Simulation summary

| formula | symmetry | case | method | remark | result |
|---|---|---|---|---|---|
| MoMn2N | P-6m2, no. 187 | - | HSEsol | - | largest spin moment on one atom 3.060 μB |
| MnPtFe4 | Cmmm | - | PET-OMat-S (machine-learned potential) | without LO-TO splitting | top optical phonon 280 cm⁻¹ |
| CoGaGe | P4/nmm | +2.4% biaxial strain in the (001) plane | BLYP | - | net moment 0.2 μB per atom |
| HgPbSrO2Cl2 | Cm, no. 8 | on the lattice of BaPbHgO2Cl2 | MACE-MPA-0 (machine-learned potential) | - | shear modulus (Hill average) 7.64 GPa; Young's modulus (Hill average) 20.36 GPa; Poisson's ratio (Hill average) 0.333; longitudinal speed of sound in a polycrystal 2.313 km/s; transverse speed of sound in a polycrystal 1.157 km/s; elastic Debye temperature 132.4 K |